First-principles data

reaction Ru(C2H5)Cp(CO)2* → Ru(C2H4)Cp(CO)2* + H* on Ru(0001) precovered with 10.1 O per nm², slab area 1.59 × 10⁻¹⁴ cm² per cell by r2SCAN+rVV10//rev-vdW-DF2 (remark: the same calculation in rev-vdW-DF2 missed its lab check on clean surfaces' barriers; any barrier to entering the layer is left out) → apparent activation energy relative to the gas-phase reactant -0.59 eV
formation of Mo(C6H6)* and C6H6* from Mo(C6H6)2* on the (110) facet of Mo already carrying 1.7 C6H6* per nm², slab area 1.75 × 10⁻¹⁴ cm² per cell by rev-vdW-DF2 (remark: this method missed its lab check on clean surfaces' barriers; DFT didn't follow the whole path) → apparent activation energy relative to the gas-phase reactant -2.06 eV